DFT results

Task: estimate the DFT-r2SCAN result for Au2 Hf1 Pd3 (Cmmm).
Answer: calculated E_gap 0.00 eV